Computed values

We ran r2SCAN meta-GGA on an O atom (bonded to 1 In and 2 Ga at 1.87 to 2.09 Å) in low-density non-crystalline InGaZnO4 (mass density 5.24 g/cm³) (sample 3, generated by quenching, no defect introduced) (remark: such values missed their lab check; a learned potential made the glass) and found that its C_Q (e²qQ/h) of ¹⁷O is 4.74 MHz and its asymmetry ηQ of the quadrupole coupling tensor is 0.47.